First-principles data

- intermetallic CoCu3 (space group P63/mmc): PET-OMat-S (machine-learned potential) elastic stiffness constant C44 49.10 GPa, Poisson's ratio (Hill) 0.343, aggregate compressional wave velocity V_P 5.026 km/s, transverse sound velocity v_t of the polycrystalline aggregate 2.459 km/s, Debye temperature from elastic constants 363.0 K
- Pt2GeSi (space group Pmc21): PET-OMat-S (machine-learned potential) V/N 16.1 A^3/atom